DFT results

MACE-MPA-0 (machine-learned potential) predicts that MoZrN2 (P63/mmc) has a shear modulus (Hill average) of 131.9 GPa, a Young's modulus (Hill average) of 349.1 GPa, an elastic constant C11 of 506.3 GPa, an elastic constant C12 of 229.6 GPa, an elastic constant C13 of 234.6 GPa and an elastic constant C33 of 560.5 GPa.

GFN1-xTB (tight binding) predicts that HfSi5N8 (I-4) (-0.8% uniaxial strain along [001]) has an energy relative to the unstrained cell of 0.296 meV/atom and a uniaxial stress, positive in tension of -1.078 GPa.